According to SevenNet-l3i5 (machine-learned potential), cubic Sn2LaNbO6 (Fm-3m) has a mean atomic volume of 16.3 Å³/atom.
At the PBEsol level, monoclinic Sc3Al2N5 (C2/m) shows a mean atomic volume of 10.1 Å³/atom.